Calculated properties

clean (110) surface of tungsten, O atom (in ClMoO2; bonded to Mo, and to 2 W of the surface) of the adsorbed product of the step MoO2Cl2 → MoO2Cl* + Cl*, 0.88 nm⁻² coverage by PBEsol ΔSCF on r2SCAN+rVV10 geometries (remark: its lab check passed, but had no case like this; the product may have lower forms) -> O 1s core-level binding energy (CLBE, Fermi-level reference, aligned to one measured peak) 530.86 eV
amorphous InGaZnO₄ bearing 6.9 OH groups per square nanometer, surface O atom (bonded to Zn and Ga, and to B of the adsorbate; 0.5 Å below the adsorbate-free surface's top heavy atom) beside reacted B2H6 (split into B2H5 (on O) and H (on Ga)), 0.86 nm⁻² coverage by HSE06 ΔSCF on r2SCAN+rVV10 geometries (remark: its lab check passed, but had no case like this; one small patch, and a learned potential made the glass; the surface is metastable, as it has a lower form; other products may be lower) -> binding energy Eb of the oxygen 1s level with respect to the vacuum level of the surface without adsorbates (calibrated to one measured line) 536.46 eV, O 1s binding energy shift relative to the substrate peak 1.93 eV